Computed values

Formula	Space group	Case	Functional	Remark	Result
cubic Y4RhAl intermetallic	F-43m	-	PBEsol	-	formation energy -0.51 eV/atom
orthorhombic Ga7AlSb8 (gallium aluminum antimonide)	Pmm2	neutral Ga vacancy (site 2 of 5), 32-atom simulation cell, with respect to the elemental phases	mBEEF	doubtful: it includes the strain energy of another functional's geometry	formation energy 2.66 eV
CdZn3Se2Te2	Cm	(010) surface, 8.4 Å film	HISS	-	electron affinity 3.39 eV
tetragonal VNi intermetallic	P4/mmm	-	HSE06	-	calculated band gap 0.00 eV
orthorhombic La2Te3MoO12	Pnma	Te-site Sb (6-fold site), sublattice concentration 1/12	HSE06	doubtful: differences from other cells or methods may come from unequal k-meshes, smearings or other settings	largest spin moment on one atom 0.164 μB
AlHfNbO6	P42nm	neutral Nb-on-Hf antisite, 36-atom cell	HLE17	-	net spin moment of the cell 0.995 μB; largest spin moment on one atom 0.488 μB
orthorhombic MgCd2HgTe4 (magnesium cadmium mercury telluride)	Amm2	neutral Te vacancy (next to 2 Cd and 2 Mg), periodic cell with 32 atoms	HSE06	-	calculated widest gap near the Fermi level 1.377 eV; calculated gap between filled and empty levels 1.377 eV
CuAg3Zn2Si2S8	P1	-	HSE06	-	calculated band gap 2.54 eV
M'-yttrium tantalate	-	Y-site Cd, sublattice concentration 1/4	r2SCAN	-	substitution energy 9.29 eV
cubic K2NbRuO6 (potassium niobium ruthenium oxide)	Fm-3m	O-site S, sublattice concentration 1/24	rev-vdW-DF2	-	density of states within about 0.4 eV of the Fermi level 0.489 states/eV per atom
rhombohedral Sr3Gd4O9 (strontium gadolinium oxide)	R3	neutral O vacancy (site 1 of 3), periodic cell with 32 atoms	PBEsol	-	calculated widest gap near the Fermi level 1.599 eV; calculated gap between filled and empty levels 0.000 eV
tetragonal UAsTe	P4/nmm	(100) surface plane, 8.1 Å thick	PBEsol	-	magnetic moment 0.67 μB/atom